First-principles data

Q: What does r²SCAN+rVV10 give for a surface Ni atom (bonded to H and 5 Si, and to Ge of the adsorbate; 0.2 Å above the adsorbate-free surface's top heavy atom) beside reacted GeH4 (split into GeH3 (on Ni and Si) and H (on Si)) on bare NiSi(010), in the setting Pnma, whose b is the shortest axis (coverage 0.89 per nm²) (remark: the thin slab distorts; the surface is metastable, as it has a lower form; other products may be lower)?
A: The bond length Ni-H is 1.60 Å, the shortest bond length Ni-Si is 2.31 Å, the longest bond length Ni-Si is 2.65 Å and the bond length Ni-Ge (to the adsorbate) is 2.41 Å.

Q: What does r²SCAN+rVV10 give for a surface Ni atom (bonded to H, 6 Al and 4 Ni, and to Si of the adsorbate; level with the adsorbate-free surface's top heavy atom; one of 2 alike) beside intact adsorbed Si2H6 on bare (110) face of NiAl (at a coverage of 1.08/nm²) (remark: partly dissociated, with a bond stretched by over 18%)?
A: The bond length Ni-H is 1.56 Å, the shortest bond length Ni-Al is 2.50 Å, the longest bond length Ni-Al is 2.56 Å, the shortest bond length Ni-Ni is 2.85 Å, the longest bond length Ni-Ni is 2.92 Å and the bond length Ni-Si (to the adsorbate) is 2.32 Å.